Computed values

r2SCAN+U predicts that GaV₂O₆ (Cm, No. 8) has a stabilisation energy of spiral magnetic order with respect to the lowest-energy collinear order of 0.0 meV per magnetic atom, a fractional lowering of the spin-twist energy by competing exchange of 0.00 %, a spin-spiral turn angle between the closest neighbors that turn, measured from collinear alignment of 0.00 degrees and a turn angle per unit length of the magnetic spiral of 0 ° per nm.

r²SCAN predicts that Co3Zn4 (R-3m) has a crystal density of 8.38 g/cc, an energy above the lowest-energy combination of other phases of 107 meV atom⁻¹, an E_coh per atom of 2.82 eV/atom and a N(EF) of 0.46 per eV per atom.